DFT results

Ti2VC2 (C2/m, monoclinic), (001) face, outermost layer V, subsurface TiC by r²SCAN → moment within spheres of topmost atoms (V) 0.99 μB
Cs2KFeF6 (Fm-3m), (110) surface, ending in 2 F over Cs2KFeF2 by r²SCAN+U → moment within spheres of topmost atoms (Fe) 4.04 μB
Heusler Rh2MnSn (Fm-3m), (111) surface, ending in half a plane of Mn over Rh by r²SCAN → moment within spheres of topmost atoms (Mn) 4.19 μB, moment within spheres of topmost atoms (Rh) 0.16 μB
C18H10Cl8CuF4N2S2 (P-1), (10-1) surface, ending in H over Cl by r²SCAN+rVV10 → moment within spheres of topmost atoms (Cu) 0.58 μB
Heusler Co2FeGe, (111) face, outermost layer half a layer of Fe, subsurface Co by r²SCAN → moment within spheres of topmost atoms (Fe) 3.09 μB, moment within spheres of topmost atoms (Co) 1.62 μB
Mg5CrS6 (C2/m), (10-1) surface, ending in S over Mg5CrS4 by r²SCAN → moment within spheres of topmost atoms (Cr) 3.53 μB
La2MoO5 (I4/m, tetragonal), (101) face, outermost layer O, subsurface LaO by r²SCAN+U → moment within spheres of topmost atoms (Mo) 0.00 μB
Gd2WO6 (P212121, orthorhombic), (120) face, outermost layer 2 O, subsurface O by r²SCAN → moment within spheres of topmost atoms (Gd) 6.81 μB
Ba2Gd(BO3)2Cl (P21/m, monoclinic), (100) face, outermost layer O, subsurface Ba by r²SCAN → moment within spheres of topmost atoms (Gd) 6.84 μB
Ag2Cu2O3 (I41/amd, tetragonal), (112) face, outermost layer half a layer of AgCuO2, subsurface AgCuO by r²SCAN → moment within spheres of topmost atoms (Cu) 0.49 μB
BaFe2(P2O7)F2 (Pmmn), (100) surface, ending in half a plane of Fe over 2 O by r²SCAN+U → moment within spheres of topmost atoms (Fe) 3.35 μB
urusovite CuAlO(AsO4), (10-2) face, outermost layer O, subsurface O by r²SCAN → moment within spheres of topmost atoms (Cu) 0.64 μB